Simulation summary

C8H10Cu2I3NO2 in P-1 by r2SCAN+rVV10 => hole effective mass along the a axis 1.2 m_e, hole effective mass m_h* at 2° from the (001) normal 46 m_e